{"formula": "Mg2Sc2Ni", "sg": "I4/mmm", "case": "-2% biaxial strain in the (001) plane", "xc": "HSE06", "lowest optical phonon at the zone centre (negative if imaginary) [cm⁻¹]": 116.2}
{"formula": "ordered Ga₀.₈Al₀.₂P₀.₂As₀.₈", "sg": "R3m", "xc": "r2SCAN", "lowest optical phonon at the zone centre (negative if imaginary) [cm⁻¹]": 48.58}
{"formula": "V3In", "sg": "Pm-3n", "xc": "PBEsol", "lowest optical phonon at the zone centre (negative if imaginary) [cm⁻¹]": 75.25}
{"formula": "LiAgPbF₆", "sg": "P312", "xc": "r2SCAN", "lowest optical phonon at the zone centre (negative if imaginary) [cm⁻¹]": -39.22}
{"formula": "Pb₄SnSe₂Te₃", "sg": "R3m", "case": "-4.5% biaxial strain in the (0001) plane, other dimensions held", "xc": "GFN1-xTB (tight binding)", "lowest optical phonon at the zone centre (negative if imaginary) [cm⁻¹]": 51.86}
{"formula": "ordered SrSe₀.₅Te₀.₅", "sg": "P4/nmm", "xc": "PBEsol", "lowest optical phonon at the zone centre (negative if imaginary) [cm⁻¹]": -45.47, "mean electronic relative permittivity": 5.739, "long-wavelength refractive index (mean over directions)": 2.396, "birefringence (extraordinary less ordinary index)": -0.016}
{"formula": "ordered Mg₀.₅Hg₀.₅Te", "sg": "C2/m", "xc": "SG4", "lowest optical phonon at the zone centre (negative if imaginary) [cm⁻¹]": -25.23}
{"formula": "MnCr₂SnO₆", "sg": "R3", "xc": "PBEsol", "lowest optical phonon at the zone centre (negative if imaginary) [cm⁻¹]": 157.0}
{"formula": "TiNi₄Pt", "sg": "F-43m", "xc": "PBEsol", "lowest optical phonon at the zone centre (negative if imaginary) [cm⁻¹]": 100.2}
{"formula": "PbLaS₂F", "sg": "P4/nmm", "case": "on the lattice of BaLaS2F", "xc": "r2SCAN", "lowest optical phonon at the zone centre (negative if imaginary) [cm⁻¹]": -67.94}
{"formula": "K₂CuCl", "sg": "Cmcm", "case": "on the lattice of K2CuBr", "xc": "r2SCAN", "remark": "doubtful: a control may not isolate what it is meant to, or may not be quite as described", "lowest optical phonon at the zone centre (negative if imaginary) [cm⁻¹]": 29.93}
{"formula": "ordered W₀.₅Mo₀.₅S₂", "sg": "P-6m2", "case": "-2% uniaxial strain along [11-20]", "xc": "r2SCAN+D3(BJ)", "lowest optical phonon at the zone centre (negative if imaginary) [cm⁻¹]": 29.16}